DFT results

r2SCAN + transition-state theory with r2SCAN vibrations gives NbSi2 (P6222) (0.2 at.% excess Si) (remark: this method missed its lab check on diffusion in compounds; a lower path may exist) an activation energy for net-transport (non-tracer) diffusion of Nb along the c axis at 300 °C of 3.98 eV, a base-10 logarithm of the net-transport diffusion coefficient of niobium along [001], as distinct from its tracer value, in cm²/s at 100 °C of -57.5, a base-10 logarithm of the net-transport diffusion coefficient of niobium along [001], as distinct from its tracer value, in cm²/s at 300 °C of -38.6, a base-10 logarithm of the net-transport diffusion coefficient of niobium along [001], as distinct from its tracer value, in cm²/s at 400 °C of -33.4, a frequency factor D_0 for net transport of niobium along c, as distinct from tracer diffusion of 0.0002 cm²/s and an activation volume ΔV* of the net-transport diffusion coefficient of Nb along c (not the tracer coefficient) of 1.13 atomic volumes.